DFT results

Compound; Space group; System; Functional; Remark; Result
one Pd adatom at the triangular-microfaceted B step of the Cu(111) surface; -; -; DFT (PBEsol); the same calculation in r2SCAN+rVV10 missed its lab check on barriers; "upper-terrace surface diffusion activation energy, hop mechanism 0.044 eV; energy barrier for hops parallel to the step, at its lower edge 0.412 eV; step-descent barrier by hopping, from the upper step edge 0.784 eV; additional step-edge barrier for hopping down, taken as descent saddle energy minus terrace saddle energy 0.715 eV; step-descent barrier by exchange, from the upper step edge 0.102 eV; EES (exchange), descent saddle relative to terrace saddle 0.033 eV"
vapor-phase H2S addition to WOCl4 producing W(OH)(SH)Cl4; -; -; PW6B95-D3(BJ)//ωB97X-D3(BJ); not checked against measurements; enthalpy change from reactants to products at 298 K 42.2 kJ mol⁻¹
clean rutile GeO2(110) surface; -; recoil ejection of Ge from the surface, kick along the outward normal to the Ge atom, which has 5 Ge-O bonds to the surface and lies 1.48 Å below the highest atom, 1.07 nm² cell at 0 K; PBEsol on r2SCAN geometries; not checked against measurements; neutral Ge removal energy at frozen geometry 14.64 eV
monoclinic HfO2; P21/c; N on O's site next to Sr on Hf's site, in its lowest form at each charge; hybrid DFT (HSE06); not checked against measurements; "relaxation volume at charge +3, Fermi level at the top of the valence band 14.1 Å^3; relaxation volume (charge state +3, electron reservoir at the CBM) 14.3 Å^3; slope of defect formation energy vs. (001) biaxial tensile strain, charge state +3, Fermi level at VBM -236 meV/%; formation energy strain slope, uniaxial tension ∥ [100], q = +3, EF − E_VBM = 0 -40 meV/%"
clean diamond C(100)(2×1), symmetric-dimer reconstruction; -; N atom (bonded to 2 C) of intact adsorbed pyridine, coverage 0.99 per nm²; r2SCAN ΔSCF on r2SCAN+rVV10 geometries; not checked against measurements; initial-state part of the N 1s shift (relative to N bonded to 2 C in gaseous pyridine) 0.76 eV
cubic AuAl2; Fm-3m; manganese at the gold position; DFT (r2SCAN); not checked against measurements; Mn impurity formation energy, referenced to bulk Mn and bulk Au 2.02 eV
gas-phase dissociative electron attachment e⁻ + ScEt2(OH) → ScEt(OH)⁻ + C2H5; -; -; B2GP-PLYP-D3(BJ)//ωB97X-D3(BJ); not checked against measurements; Eth (thermochemical, 0 K) 2.07 eV
a 3-atom Co cluster on bare IrO2(110); -; -; r2SCAN+rVV10; "the thin slab distorts; this method missed its lab check; reactions weren't searched for, so a lower one may exist"; ΔE (surface-bond-breaking vs lowest-energy intact configuration) -0.10 eV